Calculated properties

MoSi$_{2}$(112) (tetragonal, Si termination) with Zr on one top-plane Si site
functional: r2SCAN+rVV10 on rescaled rev-vdW-DF2 geometries
remark: the same calculation in rev-vdW-DF2 missed its lab check on pure metals
E$_{sub}$ (Zr replacing Si, solid Zr and Si as references): -0.40 eV
E$_{seg}$ (vs. equivalent site 4.4 Å deep, negative when this site is preferred): -1.77 eV

substitutional Pt on the Ti site 1.3 Å below the Si-terminated C49-TiSi$_{2}$(021) surface, axes a < c < b, Pt relaxes off the site
functional: rev-vdW-DF2
remark: this method missed its lab check on pure metals; the real surface would probably be partly covered by its own adatoms
E$_{sub}$ (Pt replacing Ti, solid Pt and Ti as references): 1.19 eV
E$_{seg}$ (vs. equivalent site 4.5 Å deep, negative when this site is preferred): -1.21 eV

Ru(10$\bar{1}$5) (stepped surface) with Al on one top-plane Ru site
functional: BEEF-vdW on rescaled rev-vdW-DF2 geometries
remark: the same calculation in rev-vdW-DF2 missed its lab check on pure metals
E$_{sub}$ (Al replacing Ru, solid Al and Ru as references): -1.82 eV
E$_{seg}$ (vs. equivalent site 3.9 Å deep, negative when this site is preferred): -1.02 eV

Rh substituting for one Ni atom at a depth of 0.5 Å in Ni/Si-terminated NiSi(111), b < a < c setting
functional: BEEF-vdW on rescaled rev-vdW-DF2 geometries
remark: the same calculation in rev-vdW-DF2 missed its lab check on pure metals
Rh-for-Ni substitutional energy E$_{subst}$ (reference states: pure solid Rh, pure ferromagnetic solid Ni): -0.41 eV
E$_{seg}$ (vs. equivalent site 4.0 Å deep, negative when this site is preferred): 0.05 eV

Rh(211) (stepped surface) with Sb on one top-plane Rh site
functional: BEEF-vdW on rescaled rev-vdW-DF2 geometries
remark: the same calculation in rev-vdW-DF2 missed its lab check on pure metals
Sb-on-Rh defect formation energy E$_{f}$ (chemical potentials: gas-phase SbH$_{3}$ − 3/2 H$_{2}$ for Sb, elemental solid for Rh): -3.85 eV
E$_{seg}$ (vs. equivalent site 4.5 Å deep, negative when this site is preferred): -2.17 eV

substitutional P at the Si site 2.6 Å below the Si-terminated (011) surface of MnP-type RhSi, b < a < c setting
functional: rev-vdW-DF2
remark: this method missed its lab check on pure metals
P-on-Si defect formation energy E$_{f}$ (chemical potentials: gas-phase PH$_{3}$ − 3/2 H$_{2}$ for P, elemental solid for Si): -0.03 eV
E$_{seg}$ (vs. equivalent site 4.2 Å deep, negative when this site is preferred): 0.13 eV

Mo_Ru substitutional defect in amorphous Ru$_{46}$W$_{28}$N$_{26}$, mean of the per-site values
functional: r²SCAN
remark: not checked against measurements; a learned potential made the glass; only 2 sites gave a value
substitutional formation energy referenced to bulk Mo and bulk Ru: -0.53 eV

F substituting for one Mo atom 0.7 Å beneath the stepped Mo(321) surface, F does not stay on-site when relaxed
functional: r2SCAN+rVV10 on rescaled rev-vdW-DF2 geometries
remark: the same calculation in rev-vdW-DF2 missed its lab check on pure metals; metastable, as the impurity lies lower away from the site
energy to replace one molybdenum atom with fluorine, referred to gaseous HF less half a molecule of H$_{2}$ and to solid molybdenum: 0.05 eV
E$_{seg}$ (vs. equivalent site 4.0 Å deep, negative when this site is preferred): -3.71 eV

Ag-doped Cu(111) (one substitutional dopant, site 4.1 Å below the surface)
functional: RPBE on rescaled rev-vdW-DF2 geometries
remark: the same calculation in rev-vdW-DF2 missed its lab check on pure metals
E$_{sub}$ (Ag replacing Cu, solid Ag and Cu as references): 0.45 eV

Cu-doped W(100) (one substitutional dopant, site 1.5 Å below the surface)
functional: r2SCAN+rVV10 on rescaled rev-vdW-DF2 geometries
remark: the same calculation in rev-vdW-DF2 missed its lab check on pure metals
E$_{sub}$ (Cu replacing W, solid Cu and W as references): 1.56 eV
E$_{seg}$ (vs. equivalent site 4.6 Å deep, negative when this site is preferred): -0.21 eV

Mo in place of one Si atom 1.5 Å below the Si-terminated CoSi2(111) surface
functional: RPBE on rescaled rev-vdW-DF2 geometries
remark: the same calculation in rev-vdW-DF2 missed its lab check on pure metals; the thin clean slab is slightly more stable with its upper planes slid
E$_{sub}$ (Mo replacing Si, solid Mo and Si as references): 0.73 eV
E$_{seg}$ (vs. equivalent site 6.1 Å deep, negative when this site is preferred): 0.24 eV

Al-terminated θ-CuAl$_{2}$(001) surface with one Al atom at 2.3 Å depth replaced by Ta
functional: BEEF-vdW on rescaled rev-vdW-DF2 geometries
remark: the same calculation in rev-vdW-DF2 missed its lab check on pure metals
E$_{sub}$ (Ta replacing Al, solid Ta and Al as references): 0.63 eV
E$_{seg}$ (vs. equivalent site 4.7 Å deep, negative when this site is preferred): 0.22 eV

substitutional W at the Nb site 3.3 Å below the Si-terminated NbSi$_{2}$(10$\bar{1}$2) surface
functional: rev-vdW-DF2
remark: this method missed its lab check on pure metals
E$_{sub}$ (W replacing Nb, solid W and Nb as references): 0.73 eV
E$_{seg}$ (vs. equivalent site 4.1 Å deep, negative when this site is preferred): -0.02 eV

O_Ni substitutional defect 3.8 Å beneath the Ni-terminated (100) surface of δ-Ni$_{2}$Si, off-site relaxation of O, indices for a cell with b < a < c
functional: r2SCAN+rVV10 on rescaled rev-vdW-DF2 geometries
remark: the same calculation in rev-vdW-DF2 missed its lab check on pure metals; the clean slab may be magnetic
substitution energy with O referenced to gas-phase H$_{2}$O minus H$_{2}$ and Ni to ferromagnetic bulk Ni: 2.54 eV